V3Co2BeN (space group Fd-3m, cubic) by a learned potential, quasi-harmonic to first order, on a structure that the potential relaxed and DFT didn't -> coefficient of linear thermal expansion parallel to c at 300 K (machine learning force field) 8.6 10⁻⁶/K
Mo2BP3O12 (space group P6_3/m, hexagonal) by a learned potential, quasi-harmonic to first order, on a structure that the potential relaxed and DFT didn't -> coefficient of linear thermal expansion parallel to c at 300 K (machine learning force field) 3.4 10⁻⁶/K
Ti7Co6B8 (space group P6/m, hexagonal) by a learned potential, quasi-harmonic to first order, on a structure that the potential relaxed and DFT didn't -> coefficient of linear thermal expansion parallel to c at 300 K (machine learning force field) 8.8 10⁻⁶/K
MgAl38SiSb40 (space group P-42m, tetragonal) by a learned potential, quasi-harmonic to first order, on a structure that the potential relaxed and DFT didn't -> coefficient of linear thermal expansion parallel to c at 300 K (machine learning force field) 3.4 10⁻⁶/K